Computed values

With PBEsol, we obtain for a neutral O vacancy in Rb<sub>5</sub>AuO<sub>2</sub>Po [P4/mmm] (36 atoms per supercell, pure elements as reference) a formation enthalpy of 3.46 eV.

With PET-OMat-S (machine-learned potential), we obtain for neutral Li on the Sc site in LiScNiSi [F-43m] (32 atoms per supercell, pure elements as reference) a formation enthalpy of 1.19 eV.

With HSE06, we obtain for a neutral Sc vacancy (14-fold site) in Sc4Cu2GaAl [R-3m] (32-atom cell, from the pure elements) (remark: doubtful: it includes the strain energy of another functional's geometry) a formation enthalpy of 2.54 eV.

Calculations on a neutral S vacancy (site 2 of 7) in In<sub>2</sub>Sn<sub>3</sub>S<sub>7</sub> [P2<sub>1</sub>/m] (48 atoms per supercell, pure elements as reference) with PBEsol yield a formation enthalpy of 1.50 eV.

With r2SCAN, we obtain for a neutral Au-on-Zn antisite (5-fold site) in Ba2Au4Zn3Ga [P-4m2] (30-atom cell, from the pure elements) a formation enthalpy of -0.10 eV.

Calculations on neutral vanadium on the Ti site (site 3 of 3) in HfTi<sub>3</sub>VN<sub>5</sub> [Cm] (30 atoms per supercell, pure elements as reference) with r²SCAN+D3(BJ) yield a formation enthalpy of 1.56 eV.

Calculations on a neutral O vacancy (next to 1 As) in stillwellite-type BaBAsO<sub>5</sub> (24 atoms per supercell, pure elements as reference) with revTPSS (remark: doubtful: it includes the strain energy of another functional's geometry) yield a formation enthalpy of 1.76 eV.

With HSE06, we obtain for a neutral Mo-on-Hf antisite in HfTiMoSi6 [P2] (36-atom cell, from the pure elements) (remark: doubtful: it includes the strain energy of another functional's geometry) a formation enthalpy of -0.02 eV.

Calculations on a neutral Bi vacancy in HfTiBi [Pnma] (24 atoms per supercell, pure elements as reference) with r²SCAN+SOC (remark: doubtful: it includes the strain energy of another functional's geometry) yield a formation enthalpy of 2.05 eV.

Calculations on a neutral Cd vacancy (site 2 of 5) in MgCd5STe5 [P3m1] (36-atom cell, from the pure elements) with SevenNet-0 (machine-learned potential) yield a formation enthalpy of 1.54 eV.

With r2SCAN, we obtain for neutral Bi on the Au site (site 2 of 4) in Au<sub>8</sub>Cu<sub>4</sub>Bi [C2/m] (26 atoms per supercell, pure elements as reference) a formation enthalpy of 0.44 eV.

With SOGGA11, we obtain for a neutral native Ca interstitial in CaZn [Cmcm] (24-atom host supercell, Ca-rich regime) (remark: doubtful: it includes the strain energy of another functional's geometry) a formation enthalpy of 2.91 eV.

Calculations on neutral Ge on the Rh site in LaRh<sub>2</sub>GaGe [I4mm] (25 atoms per supercell, pure elements as reference) with HSE06 (remark: doubtful: it includes the strain energy of another functional's geometry) yield a formation enthalpy of 2.26 eV.

With HSE06, we obtain for a neutral Ag vacancy in Sc<sub>2</sub>IrAg [Fm-3m] (32 atoms per supercell, pure elements as reference) (remark: doubtful: it includes the strain energy of another functional's geometry) a formation enthalpy of 0.42 eV.

Calculations on neutral Si on the Sn site in GeSi<sub>3</sub>C<sub>3</sub>Sn [C2] (32 atoms per supercell, pure elements as reference) with r²SCAN+SOC yield a formation enthalpy of -1.00 eV.

Calculations on a neutral Sn vacancy (site 2 of 2) in MgSn<sub>2</sub>HgTe<sub>4</sub> [P2/m] (32 atoms per supercell, pure elements as reference) with PBEsol yield a formation enthalpy of 0.52 eV.

With LDA, we obtain for a neutral Nb vacancy in AlHfNbO<sub>6</sub> [P4<sub>2</sub>nm] (36 atoms per supercell, pure elements as reference) (remark: doubtful: it includes the strain energy of another functional's geometry) a formation enthalpy of 17.74 eV.

With PET-OMAD-S (machine-learned potential), we obtain for neutral C on the Al site (next to 6 Al and 6 Hf) in Hf<sub>3</sub>NbAl<sub>2</sub>C<sub>2</sub> [P3m1] (32 atoms per supercell, pure elements as reference) a formation enthalpy of 2.94 eV.

With rev-vdW-DF2, we obtain for a neutral B vacancy (site 3 of 3) in GaBPSb [Cm] (24-atom cell, from the pure elements) (remark: doubtful: it includes the strain energy of another functional's geometry) a formation enthalpy of -0.18 eV.

With SevenNet-l3i5 (machine-learned potential), we obtain for neutral Zr on the Ge site in ZrGe<sub>2</sub>Si<sub>3</sub>N<sub>8</sub> [Imm2] (28 atoms per supercell, pure elements as reference) a formation enthalpy of -2.66 eV.

With PBEsol, we obtain for neutral Ti on the Mo site in Ti<sub>3</sub>Mo<sub>2</sub>Al [P4/mmm] (24 atoms per supercell, pure elements as reference) a formation enthalpy of 0.20 eV.

Calculations on a neutral P vacancy (site 1 of 4) in Ga6AlN3P4 [R3m] (42-atom cell, from the pure elements) with PET-OMAD-S+D3(BJ) (machine-learned potential) yield a formation enthalpy of 1.53 eV.

Calculations on a neutral native Cu interstitial in Ag<sub>8</sub>Cu [P-3m1] (36-atom host supercell, Ag-rich regime) with WC (remark: doubtful: it includes the strain energy of another functional's geometry) yield a formation enthalpy of 0.98 eV.

With PET-OMat-S (machine-learned potential), we obtain for a neutral Sn vacancy (site 1 of 2) in Pd<sub>15</sub>AgSn<sub>4</sub> [P4/mmm] (40 atoms per supercell, pure elements as reference) a formation enthalpy of 3.30 eV.

Calculations on a neutral Ga vacancy (4-fold site) in Ba2AuGa3Ge4 [P-4m2] (30-atom cell, from the pure elements) with PBEsol (remark: doubtful) yield a formation enthalpy of 0.30 eV.

With PBEsol, we obtain for a neutral Al interstitial in MgAl2Se4 [I-4] (35-atom cell, from the pure elements) a formation enthalpy of 2.89 eV.

Calculations on neutral Ag on the Mg site in MgAg<sub>2</sub>Cu [I-4m2] (36 atoms per supercell, pure elements as reference) with PET-MAD-S 1.6 (machine-learned potential) yield a formation enthalpy of 0.60 eV.

Calculations on neutral interstitial H in Zr<sub>2</sub>RuGe<sub>2</sub> [P4/mbm] (30 atoms per supercell, pure elements as reference) with PBEsol yield a formation enthalpy of -0.87 eV.

Calculations on a neutral Pd-on-Rh antisite in MgRh2PdB [P4/mmm] (30-atom cell, from the pure elements) with PET-OMat-S (machine-learned potential) yield a formation enthalpy of -0.40 eV.

With N12, we obtain for neutral interstitial B in Rh<sub>4</sub>Sn<sub>3</sub>Sb [Pm] (32 atoms per supercell, pure elements as reference) (remark: doubtful: it includes the strain energy of another functional's geometry) a formation enthalpy of 0.21 eV.

With PBEsol, we obtain for a neutral Si vacancy (4-fold site) in Y<sub>2</sub>Ni<sub>4</sub>AlSi<sub>3</sub> [P-4m2] (30 atoms per supercell, pure elements as reference) a formation enthalpy of 3.61 eV.

Calculations on neutral Sc on the In site (site 1 of 2) in ScIn<sub>2</sub>AlN<sub>4</sub> [P3m1] (32 atoms per supercell, pure elements as reference) with HSE06 (remark: doubtful: it includes the strain energy of another functional's geometry) yield a formation enthalpy of -3.71 eV.